compound & symmetry & method & calculated density [g/cm3] & avg. NN distance rNN [angstrom] & unit cell dimension a [angstrom] & lattice parameter c [angstrom] & average nearest-neighbor distance at the 5-coordinate Sc site [angstrom] \\
\hline
GaSc5N6 & P-6m2 & DFT (r2SCAN) & 3.996 & 2.126 & 3.682 & 13.40 & 2.173 \\